DFT results

model SiOCH: methylated a-SiO2, 2.8 Si-CH3 nm⁻², 1.4 OH nm⁻², reaction O-H* + Ru(cymene)(chd) → O-Ru(cymene)(chd·H)* (Ru(cymene)(chd) = (1,3-cyclohexadiene)(p-cymene)ruthenium) at a full inhibitor layer of bis(dimethylamino)dimethylsilane (bound by SiMe2(NMe2)2 + H* → SiC4H12N* + C2H7N; 0.7 per nm²), supercell area of 1.45 nm² by r2SCAN+rVV10 (remark: not checked against measurements; one patch of a glass that a learned potential made; the slab may have a lower form) → reaction energy (from the separated reactants to the adsorbed products) -0.44 eV
*CH2CH(CH2)O → *CH2CH(CH)O + *H over Ir(111) by r2SCAN+rVV10//rev-vdW-DF2 (remark: not checked against measurements) → reaction energy (each species adsorbed separately) 0.43 eV
otherwise clean Si(001)-2×1 at ε∥ = +3.0%, reaction SiH2* → SiH* + H* (decomposition of an adsorbed fragment; the group's H moves to a surface Si atom that is bonded to its site) bridging neighbouring atoms of two dimers in one row (Si and Si), surface supercell of 2.51 nm² by rev-vdW-DF2//r2SCAN+rVV10 (remark: not checked against measurements; a bare dimer is flat rather than buckled in some state; a structure isn't fully relaxed; its electronic state is in doubt; on this stretched face a flat dimer may be lower; the reference surface isn't in its lowest form) → reaction energy (to the product, at the best site found) 0.02 eV
amorphous Si40O40N18C10H14 cell representing SiOCN with 11 at.% H, reaction Si-C + H2O → Si-OH + H-C of one molecule with one Si-C bond, one bond chosen for a low TS, 1.98 Å long, coordination 3 O + 1 C at the attacked Si and 2 H + 2 Si at the leaving C, angles to the bond at that C 101°, 102°, 140° by r2SCAN+rVV10 (remark: this method missed its lab check on reaction energies; the glass is a bond-switching model) → reaction energy (from the free gas and the empty glass, negative if favourable) -3.13 eV
dissociation of adsorbed NH3 into adsorbed NH2 and H on (CH3)3CN-precovered Mo(110) (2.9 (CH3)3CN per nm²), A = 1.75 nm² by r2SCAN+rVV10//rev-vdW-DF2 (remark: not checked against measurements) → reaction energy (each species adsorbed separately) -1.06 eV
porous organosilicate glass (SiCOH) with two methyl groups to three Si (modelled as Si27C18O45H54), reaction Si-O + H2O → Si-OH + H-O of one molecule with one Si-O bond, at one 1.61 Å bond picked for a low transition state, with the attacked Si bonded to 4 O, and the leaving O to 2 Si at an angle of 148° to the bond by r2SCAN on r2SCAN+rVV10 geometries (remark: the same calculation in r2SCAN+rVV10 missed its lab check on reaction energies; the glass is a bond-switching model) → reaction energy (from the free gas and the empty glass, negative if favourable) -0.16 eV
H2O* + Br* -> HBr* + OH* step on the Si-terminated Mo3Si(110) slab by RPBE//rev-vdW-DF2 (remark: not checked against measurements) → reaction energy (each species adsorbed separately) 0.62 eV
otherwise H-covered AlN(0001), reaction NH2* + H* → NH3(g) (recombinative desorption) at two neighbouring top atoms (Al-NH2 and Al-H), H on three top atoms in four, 1.00 nm² cell by rev-vdW-DF2//r2SCAN+rVV10 (remark: not checked against measurements; the path was followed in a higher electronic state; the surface rearranged as it relaxed) → reaction energy (to the adsorbed products, before desorption) 1.84 eV, desorption energy of the gaseous product 2.07 eV
*Mo(PF3)4 → *Mo(PF3)3 + *PF3 on the Si-terminated (112) facet of tetragonal-phase MoSi2 by r2SCAN+rVV10//rev-vdW-DF2 (remark: this method puts whole depositions too far uphill; the surface itself rearranges) → reaction energy (each species adsorbed separately) -0.57 eV
CH2CCHCCH* → CH2CCHC* + CH* on the Ni/Si-terminated NiSi(010) surface (b < a < c) by optB88-vdW//rev-vdW-DF2 (remark: not checked against measurements) → reaction energy (each species adsorbed separately) 0.13 eV
As2Se3 glass, reaction As-As + H2O → As-OH + H-As of one molecule with one As-As bond, arithmetic mean across 3 typical bonds by rev-vdW-DF2 on r2SCAN+rVV10 geometries (remark: the same calculation in r2SCAN+rVV10 missed its lab check on reaction energies; a learned potential made the glass; many such bonds gave no path; at some sites the attacked bond doesn't fully break) → reaction energy (from the free gas and the empty glass, negative if favourable) 0.86 eV
NH3* + Cl* -> NH2* + HCl* step on the Al-terminated RuAl(100) slab by r2SCAN+rVV10//rev-vdW-DF2 (remark: not checked against measurements) → reaction energy (each species adsorbed separately) 1.58 eV
*C2H5 → *C2H4 + *H over Rh(211) by RPBE//rev-vdW-DF2 (remark: not checked against measurements) → reaction energy (each species adsorbed separately) -0.29 eV
amorphous HfO2 surface with an OH density of 6.7 nm⁻², reaction HfCl4 → HfCl3* + Cl* at a full inhibitor layer of benzenethiol (bound by PhSH + OH* → C6H5S* + H2O; 4.2 per nm²), less one molecule per cell,, supercell area of 1.19 nm² by HSE06-D3(BJ)//r2SCAN+rVV10 (remark: not checked against measurements; one patch of a glass that a learned potential made) → reaction energy (from the separated reactants to the adsorbed products) -0.78 eV
splitting of chemisorbed CH2CH into adsorbed CH2C and a hydrogen adatom on Al-terminated Al3Ti(110) by r2SCAN+rVV10//rev-vdW-DF2 (remark: not checked against measurements) → reaction energy (each species adsorbed separately) 0.07 eV
the reaction CH3CH(CH3)NCHCNC(CH3)CH3* → CH3CH(CH3)NCHCNC(CH2)CH3* + H* on Ni(111) by optB88-vdW//rev-vdW-DF2 (remark: not checked against measurements) → reaction energy (each species adsorbed separately) 0.20 eV
Si0.5Ge0.5(100)-(2×1) with its dimer atoms each bearing one Cl, etch step (*Ge)(*Si)SiCl2 + H(g) → (*Ge)SiHCl2 + *Si• (H• breaking the Si-Si back bond; once the site has reacted with 1 Cl2), cell area 1.22 nm² by HSE06-D3(BJ)//r2SCAN+rVV10 (remark: not checked against measurements; includes the strain of a crowded layer; one random arrangement of the alloy; other bonds change too) → reaction energy (from the separated reactants to the product) -1.69 eV
clean tungsten (110) surface, reaction Mo(CO)6 → Mo(CO)5* + CO* at a full inhibitor layer of trimethoxy(propyl)silane (bound by Si(nPr)(OMe)3 → SiC5H13O2* + CH2O* + ½ H2; 2.0 per nm²), supercell area of 1.48 nm² by optB88-vdW//r2SCAN+rVV10 (remark: not checked against measurements; other bonds change too; the inhibitors move aside, over an unknown barrier) → reaction energy (from the separated reactants to the adsorbed products) -1.19 eV
the reaction cyclo[CH(Si)CHCHCHCH]* → (Cp)* + Si* on Si-terminated TaSi2(10-12) by optB88-vdW//rev-vdW-DF2 (remark: not checked against measurements) → reaction energy (each species adsorbed separately) 0.25 eV
adsorbed HCl + adsorbed O → adsorbed OH + adsorbed Cl over Co(0001) by RPBE//rev-vdW-DF2 (remark: not checked against measurements) → reaction energy (each species adsorbed separately) -1.33 eV
amorphous TiO2 surface with an OH density of 4.1 nm⁻², reaction O-H* + RuCpEt(CO)2 → O-RuEt(CO)2* + CpH (RuCpEt(CO)2 = dicarbonyl(cyclopentadienyl)(ethyl)ruthenium), supercell area of 1.46 nm² by rev-vdW-DF2//r2SCAN+rVV10 (remark: not checked against measurements; one patch of a glass that a learned potential made) → reaction energy (from the separated reactants to the adsorbed products) -0.13 eV, reaction energy (from the separated reactants to the separated products) 0.89 eV, reaction energy (from the separated reactants to the separated products, with the surface annealed) 0.72 eV, desorption energy of the gaseous product 1.02 eV
cyclo[CCHCHCHCH](ads) → cyclo[CCCHCHCH](ads) + H(ads) on the Al-terminated (001) surface of θ-CuAl2 by r2SCAN+rVV10//rev-vdW-DF2 (remark: not checked against measurements; the surface itself rearranges) → reaction energy (each species adsorbed separately) 0.48 eV
elementary step cyclo[CH(SiH3)CHCHCHCH]* → c-C5H5* + SiH3* on the nickel-terminated δ-Ni2Si(100) surface (cell with b < a < c) by r2SCAN+rVV10//rev-vdW-DF2 (remark: not checked against measurements) → reaction energy (each species adsorbed separately) -0.36 eV
surface reaction CH3N(CH2)CH3_ads → CH3N(CH2)CH2_ads + H_ads on IrAl(110), Al/Ir termination by RPBE//rev-vdW-DF2 (remark: not checked against measurements) → reaction energy (each species adsorbed separately) -0.35 eV